DFT results

r²SCAN+rVV10 predicts that K₂PuSe₃ (C2/m) has a net magnetic moment μ of 0.00 μB/atom.

r2SCAN gives La₁₂Co₆In (Im3̄) a net magnetic moment μ of 0.04 μB/atom.

r2SCAN gives Li₃AmO₄ (I4/mmm) a net magnetic moment μ of 0.00 μB/atom.

r²SCAN+U+rVV10 predicts that MnSnGe₂Br₈ (P1̄) has a net magnetic moment μ of 0.00 μB/atom.

r2SCAN gives V₃Rh₃Pd₂ (Pmmm) a net magnetic moment μ of 0.00 μB/atom.

r²SCAN+U gives SrCa₇Mn₈O₂₃ (Pm) a net magnetic moment μ of 0.67 μB/atom.

r2SCAN predicts that HfNi₁₂Zn₃ (P4/mmm) has a net magnetic moment μ of 0.28 μB/atom.

r2SCAN gives CrRh₅Zn₂ (I4/mmm) a net magnetic moment μ of 0.23 μB/atom.

r2SCAN gives Ti₄TaBi₂ (I4/mcm) a net magnetic moment μ of 0.08 μB/atom.

r2SCAN gives FeZn₅ (Cmmm) a net magnetic moment μ of 0.00 μB/atom.

r²SCAN+rVV10 gives Tl₃CdPu₂S₆ (C2/m) a net magnetic moment μ of 0.00 μB/atom.

r2SCAN predicts that FeRh₂Ir₉ (P4/mmm) has a net magnetic moment μ of 0.00 μB/atom.

r²SCAN+rVV10 gives Rb₂CeUS₄ (P2/m) a net magnetic moment μ of 0.50 μB/atom.

r2SCAN gives Sc4AuGeC2 (P-6m2) a net magnetic moment μ of 0.08 μB/atom.

r2SCAN gives Sr₃Rh₂PaO₉ (C2/m) a net magnetic moment μ of 0.00 μB/atom.

r2SCAN predicts that Ag2PuF6 (Immm) has a net magnetic moment μ of 0.00 μB/atom.